Compound, Space group, Case, Theory, Remark, Result
α-quartz SiO2(0001) with 9.7 geminal silanols per nm², -, "etch step (*O)SiF3 + Cl2(g) → *OCl + SiClF3(g) (Cl2 breaking the last Si-O back bond; once the site has reacted with 1 HF), 1.44 nm² cell", r2SCAN+rVV10, -, Si-Cl distance at the transition state (a bond that the reaction forms) 3.28 Å; O-Cl distance at the transition state (a bond that the reaction forms) 1.95 Å; Cl-Cl distance at the transition state (a bond that the reaction breaks) 2.26 Å; Si-O distance at the transition state (a bond that the reaction breaks) 2.50 Å
NaCl-type Al0.83Sc0.17N with Y substituting 12.5% of the cations, -, "stress-free, one quasi-random Al34Sc8Y6N48 cell", HSE06 on r2SCAN+rVV10 geometries, the same calculation in r2SCAN+rVV10 missed its lab check, energy relative to the wurtzite phase 230.2 meV per formula unit
diamond cubic Si, No. 227, "scandium at a substitutional site, charge 0, spin 1/2, about Cs symmetry, nucleus: Si with 4 Si at 2.35 to 2.36 Å, 3.39 Å from the atom with the most spin, mean of 3 alike", r2SCAN on HSE06 geometries, "sensitive to the k-mesh; rough, as it's sensitive to the k-mesh; the isotropic part lacks core polarization", isotropic ²⁹Si hyperfine coupling a -21.7 MHz; axial ²⁹Si hyperfine coupling b (A∥ = a + 2b) -4.05 MHz
two-atom system of uncharged Sn and Hf in free space, -, lowest electronic state found, scalar-relativistic r2SCAN, -, energy of the next electron configuration found above the lowest (0.4 Å apart) 0.16 eV; energy of the next electron configuration found above the lowest (0.45 Å apart) 0.02 eV; energy of the next electron configuration found above the lowest (0.5 Å apart) 0.32 eV; energy of the next electron configuration found above the lowest (0.6 Å apart) 0.17 eV; energy of the next electron configuration found above the lowest (0.7 Å apart) 0.42 eV; energy of the next electron configuration found above the lowest (0.9 Å apart) 0.01 eV
amorphous In-Ga-Zn oxide (In:Ga:Zn = 4:2:3), -, "In atom (with a share of the trapped electrons; neighbours O at 2.13, 2.18, 2.19 and 2.32 Å; nearest metal In at 2.72 Å; 3.2 Å from the defect) at interstitial H (charge -1; as a hydroxyl; nearest metals Zn at 2.4 Å, Ga at 2.5 Å, Zn at 3.0 Å, In at 3.2 Å and Ga at 3.3 Å)", LAK on r2SCAN geometries, "such values missed their lab check, which had only other elements; a learned potential made the glass; it may ionize in a larger cell; metals trap two of the electrons, and in HSE06 such forms are almost never as stable as charge +1; includes a lasting rearrangement of the glass", quadrupole coupling C_Q of ¹¹⁵In 352 MHz; field-gradient asymmetry η 0.87
gas-phase ion-pair formation e⁻ + HfCl4(OMe2) → HfCl4⁻ + Me2O⁺ + e⁻, -, -, ωB97M-V//ωB97X-D3(BJ), not checked against measurements, thermochemical threshold energy at 0 K 9.34 eV
gaseous WF3Cl3, -, -, PBE0-D3(BJ), -, W-F distance (centre to ligand) 1.838 Å; shortest W-Cl distance (centre to ligand) 2.263 Å; longest W-Cl distance (centre to ligand) 2.273 Å; intrinsic atomic orbital charge on the central W 1.92 e; Bader charge on the central W 3.10 e
dissociative electron attachment to gas-phase GeH2Br yielding GeHBr⁻ + H, -, -, PBE0-D3(BJ)//ωB97X-D3(BJ), not checked against measurements, thermochemical threshold energy at 0 K 0.48 eV